When O incorporated on the F sublattice in pyrite-type MgF2 (1 of 16 replaced) is calculated with HSE06@PBE, the computed highest occupied to lowest unoccupied eigenvalue gap is 4.320 eV, the total magnetic moment per cell is 1 Bohr magnetons and the largest atomic spin magnetic moment is 0.502 Bohr magnetons.
We ran optB86b-vdW on Sb substituting for Mg (next to 6 Te) in CdMg4SeTe4 (R-3m) (25% Sb) and found that its D(E) averaged from about 0.4 eV below to about 0.4 eV above EF is 0.197 states/eV per atom.
When Cu substituting for Ni in FePt2Ni (P4/mmm) (1 in 8) is calculated with LDA (remark: not the ground state), the D(E) averaged from about 0.4 eV below to about 0.4 eV above EF is 1.016 states/eV per atom, the spin polarization near EF is -40.70 %, the total magnetic moment per cell is 35.52 Bohr magnetons and the largest atomic spin magnetic moment is 3.018 Bohr magnetons.
We ran r2SCAN on a neutral missing Li atom (11-fold site) in Li2Si (R-3m, No. 166) (supercell of 24 atoms) and found that its D(E) averaged from about 0.4 eV below to about 0.4 eV above EF is 0.172 states/eV per atom.
When Na2CuAgCo4O8 (P-1, No. 2) is calculated with r2SCAN (remark: doubtful), the harmonic mean of the directional hole effective masses is 2.740 m0.
When the (100) surface of CdZn4SSe4 (Imm2) (4.1 Å film) is calculated with HSE06@PBE, the IP is 6.59 eV.
When the (100) surface of Sc2Ni2Sn (P4/mbm) (3.6 Å film) is calculated with PBE, the work function Φ is 3.29 eV.
We ran PBE+D3(BJ) on vanadium incorporated on the Hf sublattice in HfTe2 (P-3m1, No. 164) (1 of 9 replaced) and found that its spin polarization near EF is 24.28 %.